Within perturbation theory (r2SCAN), orthorhombic CsZnAuSe2 (space group Cmme) is found to have an AMSET input high-frequency relative permittivity of 5.3. Within r2SCAN, with independent particles, hexagonal PaZnGa (space group P63/mmc) is found to have a k (film, λ = 365 nm) of 2.26 and a 365 nm refractive index (RI) of the film of 2.44. Within r2SCAN+rVV10, trigonal SrLa2Te3 (space group P-3m1) is found to have an E_form of -1.89 eV per atom. Within DD-r2SCANH with spin-orbit coupling, monoclinic BaWN3 (space group C2/m) is found to have a calculated VBM–CBM gap of 2.13 eV. hexagonal LaInO3 (space group P63cm) was studied in phonons at Γ and the response to a field (r2SCAN), where its static dielectric constant used in AMSET equals 14.3 and its effective polar optical phonon energy equals 60 meV. Within r²SCAN, trigonal Hf2TiC3 (space group P-3m1) is found to have a minimum over directions of the r2SCAN phonon-limited resistivity ρ at 300 K of 13.38 μΩ cm. Within phonons alone in r2SCAN, at 300 K, monoclinic Ba5LaO6 (space group C2/m) is found to have an electronic mean free path ℓ at T = 300 K from r²SCAN, with any spin–orbit coupling correction included of 8.2 nm and a r2SCAN electron-phonon resistivity at 300 K, SOC-corrected where applicable of 47.79 μΩ cm. monoclinic CaAl2O4 (space group P21/m) was studied in r²SCAN, where its clamped-ion permittivity ε∞ computed with the r2SCAN functional equals 3.08. monoclinic Hg3ZrS2Cl6 (space group P21/c) was studied in GLLB-SC, where its calculated difference between the direct and fundamental band gaps (GLLB-SC) equals 0.02 eV. cubic TiFeNi6 (space group Fm-3m) (double counting: fixed, bands: r2scan, kelvin: 600) was studied in r2SCAN+DMFT at 600 K with a fixed double counting, paramagnetic, with an assumed rate for phonons, where its ρ(T = 600 K) calculated within DMFT equals 151 μΩ cm. olivine-type LiScGeO4 was studied in r2SCAN+U, where its magnetization M equals 0.00 μB per atom. Li3OCl (space group Pm-3m) was studied in Boltzmann equation in r2SCAN, where its average relative linewidth ⟨Γ/ω⟩ at 300 K from the r2SCAN phonon Boltzmann equation equals 10.57 %. Within r²SCAN, Pd8GaGe2 (space group C2/m) is found to have an E_form of -0.47 eV per atom. The (011) facet of monoclinic Ni3RuSi4 (space group Pm) (spin polarization neglected) was studied in r²SCAN, where its surface energy equals 1.79 J/m². Within r²SCAN, orthorhombic La4GaSi3 (space group Pmm2) is found to have a bulk modulus B0 of 64 GPa. sillenite-type Bi12TiO20 was studied in r²SCAN, where its electron density-of-states effective mass equals 1.54 m_e, its m*_DOS,h equals 2.80 m_e, its smallest vertical gap to the next band up among states near the conduction band edge equals 0.00 eV, its m*e along the lightest axis equals 0.72 m_e, its effective electron mass mn* in the direction of largest mass equals 0.72 m_e and its energy of the lowest opposite-spin conduction state above the conduction band minimum equals 0.00 eV. orthorhombic LaTaO4 (space group Pbcm) was studied in r2SCAN+rVV10, where its highest AO figure of merit for longitudinal acoustic waves equals 19.71 10⁻¹⁵ s³/kg, its Brillouin figure (n⁷p²/ρv)_max equals 472.6 10⁻⁹ m² s/kg, its pressure dependence of the mean index of refraction d⟨n⟩/dP equals 2.69 10⁻³ per GPa and its largest stress-optical coefficient equals 12.4 per TPa. Within HSE06 with independent particles, monoclinic ZrO2 (space group P21/c) is found to have a constringence from HSE06 hybrid-functional bands of 41.7, an electronic dielectric constant ε∞ (HSE06, IPA) of 4.27 and an optical absorption coefficient at 248 nm (HSE06 bands) of 0 per μm. As measured, ZrO2 (phase not stated) has an electronic permittivity of 4.8 (from refractive index squared). Within Boltzmann equation in r2SCAN+rVV10, tetragonal Ga2TeSe2 (space group I41md) is found to have a coherence fraction κC/(κP + κC) at 300 K from r2SCAN BTE calculations of 2.21 %, a lattice thermal conductivity anisotropy ratio κ_max/κ_min at 300 K (BTE, r2SCAN) of 1.04, a lowest directional κL at 300 K (r2SCAN, phonon BTE) of 3.01 W/mK, an average relative linewidth ⟨Γ/ω⟩ at 300 K from the r2SCAN phonon Boltzmann equation of 1.12 % and an average lattice thermal conductivity at 300 K from the Boltzmann transport equation with r2SCAN of 3.10 W/mK. orthorhombic ordered Zr0.5Ti0.5O2 (space group P21212) was studied in r²SCAN, where its volume equals 11.4 A^3/atom. orthorhombic Sr2Ga2O5 (space group Pbca) was studied in HSE, where its magnetization M equals 0.00 μB per atom. rhombohedral GdCrF6 (space group R-3) was studied in r2SCAN+U, where its volume equals 15.2 A^3/atom. Within r2SCAN+rVV10, orthorhombic SrMgIn2 (space group Pnma) is found to have a modulus of elasticity in shear of 27 GPa and a Young's modulus of elasticity of 67 GPa. GaTaO4 (space group I41md) (no spin) was studied in r²SCAN, where its volume equals 10.8 A^3/atom.